α-quartz SiO2 (#154), (C_Si + C_O) complex, defect charge of 0 | r²SCAN | Bader charge on a single O atom at 3.2 Å from the defect centre -1.61 e | Bader charge on a single O atom at 3.3 Å from the defect centre -1.61 e | Bader charge on a single Si atom at 3.4 Å from the defect centre 3.22 e | Bader charge on a single Si atom at 3.6 Å from the defect centre 3.23 e | Bader charge on a single O atom at 3.7 Å from the defect centre -1.62 e | Bader charge on a single Si atom at 4.0 Å from the defect centre 3.24 e